the transition state of the gas-phase protolysis TiBr4 + HCl → TiBr3Cl + HBr, singlet path
functional: ωB97X-D3(BJ)
distance between the Ti and Br atoms of the bond being broken: 2.64 angstrom
Mayer bond order of the breaking Ti–Br bond: 0.66
distance between the H and Cl atoms of the bond being broken: 1.54 angstrom
Mayer bond order of the breaking H–Cl bond: 0.45
interatomic distance R(Ti-Cl) of the incipient bond: 2.43 angstrom
MBO of the forming Ti–Cl bond: 0.70

anatase TiO2 [I41/amd], interstitial In diffusion, path: the lowest for long-range travel, charge +3
functional: r2SCAN meta-GGA
remark: a rival form or path lies close; not checked against measurements
migration barrier at a hydrostatic volumetric strain of -1.5%: 0.806 eV
migration barrier at a hydrostatic volumetric strain of +1.5%: 1.005 eV
migration barrier Em (ε_biaxial = -2%, (001) plane): 0.725 eV
migration barrier Em (ε_biaxial = +2%, (001) plane): 1.096 eV
lowest migration barrier over all orientations with uniaxial stress along [100] giving -1% strain: 0.731 eV
lowest migration barrier over all orientations with uniaxial stress along [100] giving +1% strain: 0.819 eV

zinc-blende GaAs [F-43m], C on Ga's site, charge -1, no free-carrier scattering, 1e20 defects/cm³
functional: r²SCAN + T-matrix and Boltzmann transport
remark: this method missed its lab check on dopants that give free carriers
κ_lat at room temperature with the defects modeled as pure mass disorder: 35.3 W/mK

H⁻ + V(O)H2⁺ (rearranged) ion-pair channel of gas-phase V(O)H3 under electron impact
functional: PBE0-D3(BJ)//ωB97X-D3(BJ)
remark: not checked against measurements
thermochemical reaction threshold ΔE(0 K): 8.70 eV